Computed values

Formula & Space group & Case & Theory & Result \\
\hline
tetragonal Fe$_{2}$CoPt & #123 & - & r2SCAN & field gradient Vzz (Co) 0.51 ×10²¹ V/m²; quadrupole coupling size (Co) 5.15 MHz; highest NQR line (Co) 1.10 MHz \\
Ge2Sb2Se5 & P-3m1 & holes & HSE06 with spin–orbit coupling & Seebeck coefficient at 600 K (doping 1e+21 per cm³) 87 μV/K \\
triclinic FeNi$_{3}$Pd & #2 & - & r2SCAN with spin–orbit coupling & magnetic anisotropy constant 0.45 MJ/m³; magnetic anisotropy energy 0.041 meV per magnetic atom; magnetic anisotropy field 1.0 T; magnetic hardness parameter 0.68; bound on the energy product 239 kJ/m³ \\
monoclinic CuPtTe$_{4}$ & #10 & - & r2SCAN+rVV10 & field gradient Vzz (Pt) 6.56 ×10²¹ V/m²; field gradient's asymmetry (Pt) 0.01 \\
VPd2Au2 & I4/mmm & 197Au Mössbauer spectrum & r2SCAN & quadrupole splitting (Au) 0.28 mm/s; field gradient Vzz (Au) 2.58 ×10²¹ V/m²; field gradient's asymmetry (Au) 0.20 \\
monoclinic Sc$_{3}$Au$_{2}$Ga$_{4}$ & #12 & - & r2SCAN & field gradient Vzz (Au) 34.2 ×10²¹ V/m²; field gradient's asymmetry (Au) 0.17; quadrupole coupling size (Au) 453 MHz; highest NQR line (Au) 227 MHz \\
YAl7N8 & Cm & interstitial N, in the growth that favours it most & r2SCAN with HSE06 band edges & formation energy with Fermi level at valence band top (charge +3) 1.09 eV; formation energy with Fermi level at valence band top (charge +2) 1.11 eV \\
trigonal CsHgScCl$_{6}$ & #149 & - & r2SCAN+rVV10 & field gradient Vzz (Hg) 2.06 ×10²¹ V/m²; field gradient's asymmetry (Hg) 0.00 \\